First-principles data

| Formula | System | Functional | Remark | A_iso(¹³⁹La) [MHz] | Anisotropic ¹³⁹La hyperfine coupling constant b (A∥ = a + 2b) [MHz] |
|---|---|---|---|---|---|
| hexagonal La₂O₃ | (Hf_La–V_La) defect complex, charge +1, spin 1/2, about C1 symmetry, nucleus: La with 8 O at 2.29 to 2.95 Å, 2.79 Å from the atom with the most spin | PBEsol on HSE06 geometries | a lower, rearranged state exists; the isotropic part lacks core polarization | -8.15 | 3.19 |